Calculated properties

hexagonal Ti3GeN2 (P63/mmc), -0.75% biaxial strain in the (11-20) plane; r2SCAN meta-GGA; DOS within ~0.4 eV of E_F: 0.437 states/eV per atom; elastic strain energy: 1.783 meV atom⁻¹; average in-plane normal stress (+ tensile, − compressive): -3.180 GPa
monoclinic Zn3Hg3Se5Te (C2/m), on the lattice of Zn3Sn3Se5Te; r2SCAN meta-GGA; DOS within ~0.4 eV of E_F: 0.260 states/eV per atom
orthorhombic BaGa6 (Cmcm); vdW-DF2; DOS within ~0.4 eV of E_F: 0.347 states/eV per atom
cubic TiNb15 (Pm-3m), +1.6% biaxial strain in the (110) plane; r2SCAN meta-GGA; DOS within ~0.4 eV of E_F: 1.390 states/eV per atom; elastic strain energy: 3.794 meV atom⁻¹; average in-plane normal stress (+ tensile, − compressive): 1.334 GPa
monoclinic Ru6Cu2IrCo6 (Cm); HISS (remark: not the ground state); DOS within ~0.4 eV of E_F: 0.415 states/eV per atom; spin polarization P close to the Fermi level: -26.95 %; largest single-site spin moment (m_max): 2.410 Bohr magnetons
cubic MoRu12 (Im-3); DFT-LDA; DOS within ~0.4 eV of E_F: 1.123 states/eV per atom
trigonal TiSn3S7Te (P3m1), -1.2% uniaxial strain along [11-20]; MS0 (remark: doubtful: the average over energy may be far from the value at the Fermi level itself, and can even change the other way); DOS within ~0.4 eV of E_F: 0.270 states/eV per atom
Ti2Pt3S3Se7 (P3m1), at 2 GPa; rev-vdW-DF2; DOS within ~0.4 eV of E_F: 0.339 states/eV per atom
Hf4ZrS9Te (P3m1), -0.5% biaxial strain in the (0001) plane; rev-vdW-DF2; DOS within ~0.4 eV of E_F: 0.183 states/eV per atom; elastic strain energy: 0.558 meV atom⁻¹; average in-plane normal stress (+ tensile, − compressive): -0.779 GPa
Ti4SeS3Te4 (Cm), on the lattice of Hf4SeS3Te4; rev-vdW-DF2; DOS within ~0.4 eV of E_F: 0.473 states/eV per atom
tetragonal VW4Ge3 (I4/mcm); AM05 (remark: doubtful: the average over energy may be far from the value at the Fermi level itself, and can even change the other way); DOS within ~0.4 eV of E_F: 0.547 states/eV per atom
tetragonal AZTS (Ag2ZnSnS4) (P-42m), P-42m order with 33% unlike pairs; r2SCAN meta-GGA; DOS within ~0.4 eV of E_F: 0.476 states/eV per atom; total-energy difference E − E(ordered P-42c): 204.9 meV atom⁻¹